{"compound": "BeMg3Te4", "space_group": "Cm, monoclinic", "system": "uniaxial strain ε = -1% along [010]", "method": "r2SCAN meta-GGA", "volume [Å³/atom]": 30.6}
{"compound": "Au4Si", "space_group": "I-42m, tetragonal", "system": "uniaxial strain ε = -4.5% along [110]", "method": "DFT-LDA", "remark": "without LO-TO splitting", "top optical phonon [cm-1]": 353}